First-principles data

At the r²SCAN level, monoclinic Sn3PbSi4C5Ge3 [No. 6] shows an average distance between Sn and its 2 nearest neighbours of 2.192 Å and an average distance between Pb and its 2 nearest neighbours of 2.371 Å.